{"compound": "B2PAs", "space_group": "P3m1", "system": "-1.2% biaxial strain in the (0001) plane", "method": "SCAN", "volume [Å³ per atom]": 12.3}
{"compound": "NbMo5", "space_group": "Cmmm, #65", "method": "vdW-DF3-opt1", "volume [Å³ per atom]": 15.8}